Simulation summary

Sn-substituted In₂O₃ (Ia-3, 6.25% of the In sublattice, dopant concentration 1.9×10²¹ cm⁻³), periodic array of neutral dopants, site beside 6 O, at the undoped r2SCAN lattice, site symmetry -3, no spin-orbit coupling by HSE06 on r²SCAN geometries (remark: this method missed its lab check; another form is close in energy, and other methods may prefer it) → theoretical dopant-induced band-gap change ΔEg between host-derived band edges -0.244 eV
alpha-aluminum(III) oxide in R3̄c, Mg_Al, in its lowest form at each charge by HSEsol (remark: the supercell may bias an open shell's anisotropy; not checked against measurements) → lowest principal value of the defect elastic dipole, q = +1, Fermi energy at the valence-band maximum (expansion positive) 8.0 eV, elastic dipole P_mid (intermediate eigenvalue, positive for outward expansion of the crystal), charge +1, EF = VBM 9.1 eV, largest principal elastic dipole component, q = +1, Fermi level referenced to and set at the VBM (positive sign for lattice dilation) 15.9 eV
bare Si(100), with buckled dimers (p(2×2)), Zr atom (in Cl2Zr; bonded to 2 Cl, and to 3 Si of the surface) of reacted ZrCl4 (split into Cl2Zr (on Si) and 2 × Cl (on Si)), coverage 0.85 per nm² by r²SCAN ΔSCF on r²SCAN+rVV10 geometries (remark: not checked against measurements; other products may be lower; less sure for a transition metal in a compound) → initial-state contribution to the Zr 3d5/2 core-level shift relative to Zr bonded to 4 Cl in gas-phase ZrCl₄ -0.95 eV
4-atom Cu cluster on Ru(0001), with a full layer of H in fcc hollows by r²SCAN+rVV10 (remark: this method missed its lab check; reactions weren't searched for, so a lower one may exist) → energy of the surface-bond-breaking configuration relative to the lowest-energy intact configuration -0.39 eV
intermediate in the aqueous cleavage of the Si-C bond of SiF3-CH2SiH3 (a cluster model of SiC or SiCO) by OH⁻, 3 further explicit waters, etchant at 1 mol/L, associative path; at this point: adduct by B3LYP-D4/C-PCM → length of the Si–C bond to the leaving group 1.869 angstrom, Si-O bond length (entering group) 1.688 angstrom, ∠(new bond, bond to LG) 123 degrees
La,Al-codoped polar orthorhombic (Pca2_1) HfO₂ with La on 3.12% and Al on 3.12% of the cation sites and compensating vacancies on 1.56% of the O sites, stress-free, one quasi-random Hf30LaAlO63 cell by PBEsol (remark: not checked against measurements) → ε∞ (mean) 5.10
C-type yttrium sesquioxide, Oᵢ, charge -1, spin 1/2, about C1 symmetry by HSE06 (remark: this charge is never the stable one) → N↑ − N↓ summed over all O atoms 1.01 electrons, N↑ − N↓ summed over all Y atoms -0.01 electrons
amorphous ternary oxide containing indium and zinc in a mole ratio of 1 to 2, O atom (bonded to 1 In and 3 Zn; 2.55 Å from the defect) at an O vacancy holding two H (charge +2; as one H on metal and a hydroxyl; the missing O was bonded to 2 In and 2 Zn; nearest metals Zn at 1.9 Å, In at 2.0 Å, In at 2.3 Å, Zn at 3.0 Å and Zn at 3.5 Å) by LAK on r²SCAN geometries (remark: such values missed their lab check; a learned potential made the glass; the sign means little, as η is near 1) → C_Q(¹⁷O) -2.05 MHz
polar o-ZrO₂ with 3.12% of the cations replaced by Ti, stress-free, one quasi-random Zr31TiO64 cell, uniform polarization reversal through the tetragonal structure by PBEsol (remark: the same calculation in r2SCAN+rVV10 missed its lab check; real films switch at far lower fields) → intrinsic coercive field for forward switching, from the steepest slope of the energy path 10.0 MV/cm, intrinsic switching field from the maximum slope of the energy path, backward 10.0 MV/cm
In3AlAs4 in P-43m, Ni on In's site, an ordered alloy by r²SCAN+rVV10 with HSE06 band edges (remark: this method missed its lab check) → highest stable charge state 0.00 e, lowest stable charge state -1 e
Pt(cyclo[C(CH2)CHCHCHCH])(CH3)3 adsorbed on Si-terminated PtSi(011) (axes b < a < c) by optB88-vdW//rev-vdW-DF2 (remark: the same calculation in rev-vdW-DF2 missed its lab check; a pose with a barely broken bond is lower; some starts fell apart, so it may be short-lived) → E_f [reference phases: Pt(s), CH₄(g), H₂(g)] 8.46 eV
amorphous mixed oxide of indium, gallium and zinc in the atomic proportions 1:3:2, O atom (bonded to 2 Ga and 1 Zn; to 2 Ga and 2 Zn without the defect; 3.82 Å from the defect) at an O vacancy (charge +2; the missing O was bonded to 1 In, 1 Ga and 1 Zn; nearest metals Zn at 1.7 Å, Ga at 2.0 Å, In at 2.3 Å, Ga at 2.6 Å and Ga at 2.8 Å) by HSE06 on r²SCAN geometries (remark: such values missed their lab check; a learned potential made the glass) → C_Q(¹⁷O) 5.38 MHz